Computed values

We ran GGA-PBE on the (11-20) surface of NiPd in R-3m (5.4 Å film) and found that its density of states within about 0.2 eV of the Fermi level is 1.746 states/eV per atom, its spin polarisation near the Fermi level is -83.87 % and its largest spin moment on one atom is 0.937 μB.

We ran GGA-PBEsol on Hf3MoW2N6 in P-62m and found that its calculated band gap is 0.00 eV.

We ran r²SCAN on the CuSn4 (010) surface in Ccce (slab thickness = 6.0 Å) and found that its work function is 3.91 eV.

We ran GGA-PBEsol on F substituting for O (3-fold site) in BaCaTi2O6 in Amm2 (1 in 18) and found that its substitution energy is -0.31 eV.

We ran HSE on a two-dimensional (2D) nanosheet of Ge4Se3S and found that its ionization potential is 4.86 eV.

We ran GGA-PBE on FeCo4 in Immm and found that its net moment is 1.83 μB per atom. In the lab, Fe0.2Co0.8 (alloy) shows a saturation moment per atom of 1.95 μB.

We ran rev-vdW-DF2 on PbHgS2 in R3m and found that its lattice constant a is 4.087 Å and its lattice constant c is 22.56 Å.

When the Cl_S defect (site 2 of 3) in Na2Sr2CS in P-6 (1 of 6 replaced) is calculated with RPBE+D3 (remark: doubtful: the moment doesn't fit the electron count, so bands are partly filled on this k-mesh), the net spin moment of the cell is 0.555 μB and the largest spin moment on one atom is 0.012 μB.